Computed values

* N2PbTi [No. 46]: PET-OMat-S (machine-learned potential) formation energy per atom -0.64 eV per atom
* Ag2YInTe4 [P2221], 2 + 2 superlattice: PET-OMat-S (machine-learned potential) formation energy per atom -0.53 eV per atom
* Br2Cd, isolated sheet, parallel-stacked bilayer, Br on top of Cd: HSE06 hybrid DFT computed minimum vertical band gap 4.263 eV
* SSeZr, isolated sheet, 180°-twisted bilayer, S-on-Zr stacking: DFT-LDA (remark: doubtful) ionization potential 6.00 eV
* AlCGaO [No. 156], superlattice period 3 + 3: r2SCAN meta-GGA density of states within about 0.4 eV of the Fermi energy 0.058 states/eV per atom
* SnSSe, sheet, two layers, turned 180°, Se over Se: PET-MAD-S 1.6+D3(BJ) (machine-learned potential) interlayer binding energy Eb of the two sheets 0.285 J m-2
* SeTe2Y2, isolated sheet, 2L, θ = 180°, Te atop Te: r2SCAN+D3(BJ)-ATM interlayer binding energy Eb of the two sheets 0.150 J m-2
* PdNiSiGe [P21], 2 + 2 superlattice: DFT (PBE) density of states within about 0.4 eV of the Fermi energy 0.331 states/eV per atom
* Sc2ZrAs2Se2 [Pmmm]: DFT (PBE) volume per atom 22.8 Å³/atom
* FeLi4O4Zn [No. 164], superlattice period 1 + 1: PET-OMat-S (machine-learned potential) volume per atom 9.0 Å³/atom
* HfSeTe, isolated sheet, 2L, θ = 180°, Te atop Te: PBE+D3(BJ) unit cell dimension a 3.805 Å, ⟨dNN⟩ 2.737 Å, distance between the outermost atomic planes 9.852 Å, distance between the centres of the two layers 6.473 Å
* GeSiTa2 [No. 25]: PW91 formation energy per atom -0.16 eV per atom